{"formula": "CaH2ZnSiO5", "sg": "Cc", "xc": "r²SCAN50", "computed max. energy gap near EF [eV]": 8.969, "computed E_LUMO − E_HOMO [eV]": 8.969}